First-principles data

| Formula | Space group | Method | Remark | E_form [eV atom⁻¹] | experiment |
|---|---|---|---|---|---|
| orthorhombic GeSb2S2Te2 | #25 | TM | doubtful: it includes the strain energy of another functional's geometry | -0.1 | - |
| SiSe2 | C2221 | PBEsol+D3(BJ) | - | -0.2 | SiSe2 (phase not stated): formation enthalpy = -177.6 kJ/mol (single crystal, 298.15 K, fluorine combustion calorimetry) |
| triclinic In3B3P2Sb3As | #1 | DFT (r2SCAN) | - | 0.2 | - |
| tetragonal Cu2SrSnSe4 | #121 | WC | doubtful: it relaxed to a cell whose proportions differ from the given one's by over 8% | -0.6 | - |
| argyrodite Li6PO5Cl | - | DFT (r2SCAN) | - | -2.4 | - |
| monoclinic ZrPtGe4 | #10 | DFT (r2SCAN) | doubtful: it relaxed to a cell whose proportions differ from the given one's by over 8% | -0.1 | - |
| Na4Co3IrTe8 | R-3m | DFT (r2SCAN) | - | -0.3 | - |
| rhombohedral Rb2PbSe2O8 | #166 | DFT (r2SCAN) | - | -1.4 | - |
| rhombohedral Pb2Zn5S7 | #160 | hybrid DFT (HSE06) | - | -0.8 | - |
| tetragonal Li2BaSiO4 | #121 | DFT (PBEsol) | - | -2.7 | - |
| Pb2HgS3 | Immm | DFT (r2SCAN) | - | -0.5 | - |
| cubic Rb2LiSbF6 | #225 | rVV10 | - | -2.8 | - |
| PtNiSi | P4/nmm | optB88-vdW | doubtful: it includes the strain energy of another functional's geometry | -0.6 | - |
| hexagonal Zr4ZnC2Bi | #187 | LAK | - | -0.6 | - |
| monoclinic Al2Ti2O7 | #12 | hybrid DFT (HSE06) | - | -3.1 | - |
| rhombohedral Y3VO6 | #146 | r2SCAN+D3(BJ)-ATM | - | -3.5 | - |
| orthorhombic Hf2VSi2Ge | #65 | DFT (LDA) | doubtful: it includes the strain energy of another functional's geometry | -0.4 | - |
| tetragonal Ta5MoSi2 | #115 | mBEEF | - | -0.3 | - |
| orthorhombic CdSr2RhO5 | #71 | hybrid DFT (HSE06) | doubtful: it includes the strain energy of another functional's geometry | -1.6 | - |
| tetragonal Pt3Ni | #123 | PET-OMat-S (machine-learned potential) | - | -0.1 | - |
| YCo2Ga2 | I4/mmm | RPA@r2SCAN | - | -0.4 | - |
| rhombohedral TiTa2SiC4 | #160 | RPA@r2SCAN | - | -0.4 | - |
| tetragonal Hf2FeCo | #123 | SCAN | doubtful: it includes the strain energy of another functional's geometry | -0.4 | - |
| orthorhombic ordered PbS0.2Se0.8 | #71 | DFT (LDA) | doubtful: it includes the strain energy of another functional's geometry | -0.5 | - |